DFT results

- Al4SiC4 [Pnma], gap: HSE06, wavelength: 589, thickness: 500: DFT-r2SCAN calculated Kane energy at the minimum direct band gap 0.00 eV
- Hf15SiO32 [P1], gap: HSE06, wavelength: 589, thickness: 500: DFT-r2SCAN calculated Kane energy at the minimum direct band gap 0.11 eV
- Sr2TeF2 [P-3m1], gap: HSE06, wavelength: 589, thickness: 500: DFT-r2SCAN calculated Kane energy at the minimum direct band gap 0.19 eV
- Li3Zn3Ti6O16 [P21], gap: HSE06, wavelength: 589, thickness: 500: r2SCAN+U calculated Kane energy at the minimum direct band gap 0.00 eV
- HfV2O6 [Pbcn], gap: HSE06, wavelength: 589, thickness: 500: r2SCAN+U calculated Kane energy at the minimum direct band gap 0.00 eV